DFT results

tetragonal In2GeTe (I-42d) by hybrid DFT (HSE06) => calculated electronic band gap 0.49 eV
tetragonal Zr2Si2SeS (P4mm) by hybrid DFT (HSE06) => calculated electronic band gap 0.00 eV
rhombohedral Rb2CaP2O6 (R-3m) by hybrid DFT (HSE06) => calculated electronic band gap 6.39 eV
orthorhombic GaSnON (Pca21) by hybrid DFT (HSE06) => calculated electronic band gap 2.70 eV